Nb-Be compound Nb2Be3 in Fdd2 / a learned potential, on a structure that the potential relaxed and DFT didn't / V_MLIP (MLIP-relaxed geometry, not DFT-relaxed): 12.09 Å3/atom / MLFF formation energy E_form of the MLFF-optimised structure without DFT re-optimisation: -0.179 eV per atom / MLP-predicted formation energy with respect to competing phases for a structure relaxed by the MLP only, without DFT: 17 meV/atom
Zr3Mo2Si3B in P6_3/mcm / a learned potential, on a structure that the potential relaxed and DFT didn't / V_MLIP (MLIP-relaxed geometry, not DFT-relaxed): 15.32 Å3/atom / MLFF formation energy E_form of the MLFF-optimised structure without DFT re-optimisation: -0.746 eV per atom / MLP-predicted formation energy with respect to competing phases for a structure relaxed by the MLP only, without DFT: 78 meV/atom